NNbPtTi2 in #123 by DFT (r2SCAN) -> per-atom electron population of the occupied Ti(3d) states 2.7, centroid of the occupied Ti 3d PDOS (E_F = 0) -2.26 eV, per-atom electron population of the occupied Nb(4d) states 4.0, centroid of the occupied Nb 4d PDOS (E_F = 0) -2.79 eV, per-atom electron population of the occupied Pt(5d) states 8.9, centroid of the occupied Pt 5d PDOS (E_F = 0) -3.78 eV
AgAsSb2 in #99 by DFT (r2SCAN) -> per-atom electron population of the occupied Ag(4d) states 9.8, centroid of the occupied Ag 4d PDOS (E_F = 0) -5.02 eV, per-atom electron population of the occupied Sb(5s) states 1.8, centroid of the occupied Sb 5s PDOS (E_F = 0) -8.98 eV, per-atom electron population of the occupied Sb(5p) states 3.2, centroid of the occupied Sb 5p PDOS (E_F = 0) -3.05 eV